Computed values

## RhCo (P-6m2)
MACE-MPA-0 (machine-learned potential) results
C44: 97.79 GPa
Hill-averaged Poisson ratio: 0.280
polycrystalline P-wave velocity: 6.053 km s⁻¹
polycrystalline transverse sound velocity: 3.346 km s⁻¹
θ_D^el: 473.3 K

## Zn5S3SeTe (Imm2)
Stillinger-Weber (force field) results
mean atomic volume: 22.3 Å3/atom

## NbZrO4 (P4/mmm)
r2SCAN results
density of states within about 0.2 eV of the Fermi energy: 0.736 states/eV per atom

## TiSb (P63/mmc), input structure: wurtzite (B4)
r2SCAN results
density of states within about 0.2 eV of the Fermi energy: 1.352 states/eV per atom
Fermi velocity averaged over the Fermi surface: 2.115 10⁵ m/s
ΔE relative to P63/mmc: 368.7 meV atom⁻¹

## 2H β-GaSe, [1-100], [0001] shear strain component = +2.25%
PBE+D3(BJ) results
remark: doubtful
static k value: 10.2
experimental value: unstrained GaSe (hexagonal, P63/mmc): static permittivity 6.18 (along c)

## Sc2BiLaO6 (R32), lattice parameters set to LaBiAl2O6 values
PBEsol results
electron band mass: 0.43 m0

## HfSnS4 (P-3m1)
PET-OMAD-S+D3(BJ) (machine-learned potential) results
min. optical phonon freq. at Γ (imag. as negative): 33.90 cm-1

## Ti3Nb3Al2C4 (P-3m1), +2% biaxial strain in the (0001) plane
PBEsol results
theoretical electronic band gap: 0.00 eV

## PbSiC2 (P3m1)
LDA results
remark: without LO-TO splitting
highest optical phonon frequency at Γ: 806 cm-1

## Sr3GeS (P3m1), (0001) biaxial strain, ε = +1%
SevenNet-l3i5 (machine-learned potential) results
strain energy per atom: 1.311 meV atom⁻¹
average in-plane stress (tensile positive): 0.618 GPa

## MnCu3 (Cmmm), +0.75% uniaxial strain along [010]
PBEsol results
remark: not the ground state
net magnetization: 0.89 μB/atom

## Al3GaIn2N6 (P3m1)
rSCAN results
electron band mass: 0.36 m0

## Sn3S2Te (I4/mmm)
r2SCAN+rVV10 results
formation energy from the elements: -0.35 eV per atom

## GaInSe2, two-dimensional crystal, under an in-plane biaxial strain of +0.75%
r2SCAN results
remark: doubtful
EA: 4.46 eV

## Cd2MgS2Se (Imm2)
PBEsol results
electron band mass: 0.15 m0

## omeiite (OsAs2) (Pnnm), (010) biaxial strain, ε = +1%
PBE results
m_h* (harmonic average over directions): 1.109 m0
strain energy per atom: 3.806 meV atom⁻¹
average in-plane stress (tensile positive): 3.584 GPa

## AlScP2 (P3m1)
WC results
formation energy from the elements: -0.71 eV per atom

## Ga2In3As2Sb3 (Cm), +1.5% strain applied along the [100] axis
PBEsol results
mean atomic volume: 29.7 Å3/atom

## AsNbO4 (P-1)
PBEsol results
θ_D^el: 389.8 K

## Ti2ZrPb3O9 (Pmm2), (001) biaxial strain, ε = -0.8%
PBE results
longest O–X distance (X = first-shell neighbor): 2.118 Å
strain component in the direction normal to (001): 2.183 %

## Ag3W4 (Fmm2), -1.5% strain applied along the [001] axis
SevenNet-l3i5 (machine-learned potential) results
strain energy per atom: 2.634 meV atom⁻¹
tension-positive uniaxial stress: -3.287 GPa

## Sr2OSe (R-3m)
LDA results
mean atomic volume: 21.9 Å3/atom

## WHfN2 (P-6m2)
PET-OMat-S (machine-learned potential) results
B_0: 307 GPa

## MgEuPdIn3 (P21/m)
PBE+U results
net magnetization: 0.00 μB/atom

## BaCaZr2O6 (Cmmm)
PBE0 results
theoretical electronic band gap: 5.39 eV

## ilmenite NaSbO3 (R-3)
HSE06@PBE results
theoretical electronic band gap: 4.53 eV
experimental value: band gap 3.6 eV (ilmenite)

## Pt6MgCaO8 (Pm-3)
LDA results
remark: doubtful: it includes the strain energy of another functional's geometry
formation energy from the elements: -1.20 eV per atom

## NbTaLi2O6 (Fm-3m)
revTPSS results
formation energy from the elements: -2.36 eV per atom

## Mo4SSe7 (P3m1)
GFN1-xTB (tight binding) results
remark: doubtful: it relaxed to a cell whose proportions differ from the given one's by over 8%
mean atomic volume: 20.0 Å3/atom

## CoScH2 (Pmmm)
PBEsol results
net magnetization: 0.06 μB/atom

## PtSSe (P1)
LDA results
density of states within about 0.4 eV of the Fermi energy: 0.208 states/eV per atom

## KScHf2O6 (Amm2), at 2.5 GPa
AM05 results
remark: doubtful
electron band mass: 2.45 m0